According to RPBE, a NiMg2Nd(010) slab (space group #63) (remark: on (010), nearest to Mg and Ni) has a RPBE energy barrier for dissociative chemisorption of N<sub>2</sub>(g) of 0.21 eV, a dissociation barrier of adsorbed N<sub>2</sub> (RPBE) of 0.62 eV, a DFT-RPBE transition state energy for dissociative chemisorption of N<sub>2</sub> of 0.21 eV and a DFT-RPBE energy of side-by-side N<sub>2</sub> dissociation products of -1.31 eV.

According to r2SCAN meta-GGA, Ni<sub>2</sub>P<sub>2</sub>Ti (space group P-3m1, trigonal) has a theoretical density of 5.70 g cm⁻³, a ΔE vs. competing phases of 18 meV per atom, an energy of cohesion of 5.02 eV/atom and a N(E<sub>F</sub>) of 0.78 per eV per atom.

At the r2SCAN meta-GGA level, AuBa<sub>2</sub>Pd (space group Fm-3m, cubic) shows an average volume per atom of 30.2 Å3/atom.

At the r2SCAN meta-GGA level, A15 V3Si (space group Pm-3n) shows a theoretical density of 5.87 g cm⁻³, an energy of cohesion of 5.18 eV/atom and a N(E<sub>F</sub>) of 1.21 per eV per atom. When V3Si (Pm-3n) is measured, the density is 5.74 g/cm³ (cubic).

According to r2SCAN meta-GGA, the DyMgSi(210) surface (space group Pnma, orthorhombic) has a γ<sub>surf</sub> of 1.02 J m⁻².

According to r2SCAN+D4, Ge<sub>3</sub>Si<sub>2</sub>Te<sub>5</sub> (space group Cm, monoclinic) has a calculated band gap of the free-standing monolayer of 2.03 eV.

According to r2SCAN+rVV10, P-copper tungsten sulfide has a magnetization M of 0.00 μ_B/atom.

According to r2SCAN+rVV10, Al<sub>2</sub>CO (aluminium monoxycarbide) (space group Pmc2<sub>1</sub>, orthorhombic) has an average volume per atom of 11.0 Å3/atom.